First-principles data

At the DFT (r2SCAN) level, ScPd5Te(001) surface [P4/mmm] shows a surface energy of 0.63 J/m².
According to r²SCAN+rVV10, YHg(111) surface [Pm-3m] has a surface energy of 1.32 J/m².
At the DFT (r2SCAN) level, ZrTiInN(0001) surface [P-3m1] shows a surface energy of 1.92 J/m².
According to r²SCAN+rVV10, a (10-10) slab of cadmoselite (cadmium selenide) has a surface energy of 0.43 J/m².
According to DFT (r2SCAN), Zr4MnCu(101) surface [I422] has a surface energy of 1.74 J/m².
According to r²SCAN+rVV10, Hg6Si2O7(10-1) surface [C2/m] has a surface energy of 0.62 J/m².
At the r²SCAN+rVV10 level, gamma-potassium carbonate(100) surface shows a surface energy of 0.40 J/m².
At the DFT (r2SCAN) level, Mg4Al6O12S(310) surface [I-43m] (remark: may be polar) shows a surface energy of 2.11 J/m².
According to DFT (r2SCAN), Cu19Sn16(010) surface [P1] has a surface energy of 0.89 J/m².
According to DFT (r2SCAN), the (310) surface of Hf4CN [I41md] has a surface energy of 2.33 J/m².
At the r²SCAN+rVV10 level, the (211) surface of CuZnAuSnSe4 [I-4] shows a surface energy of 0.46 J/m².
At the DFT (r2SCAN) level, the (001) surface of LaIn4 [Cmmm] shows a surface energy of 0.71 J/m².
At the DFT (r2SCAN) level, KMo3Se3(10-10) surface [P6_3/m] shows a surface energy of 0.18 J/m².
According to r²SCAN+rVV10, the (100) surface of ZrCoBi [F-43m] (no spin) has a surface energy of 1.97 J/m².
At the r²SCAN+rVV10 level, TiSe5(010) surface [Cmcm] shows a surface energy of 0.15 J/m².
According to DFT (r2SCAN), the (120) surface of Cu3AsS4 [Pmn21] has a surface energy of 0.28 J/m².